Simulation summary

Task: estimate the rev-vdW-DF2 result for the band of the rock of SiH3 bonded to O (2 modes per cell) at the reacting site after the step O-H* + SiH3(NiPr2) → O-SiH3* + HNiPr2 on SiO2(101) (α-cristobalite, 4.9 single silanols/nm²) (1.6 nm² supercell) (remark: such values missed their lab check in r2SCAN+rVV10; another conformer than in r2SCAN+rVV10; the product may have lower forms; less sure, as it couples to atoms that were held).
Answer: harmonic wavenumber (intensity-weighted mean) 718 cm-1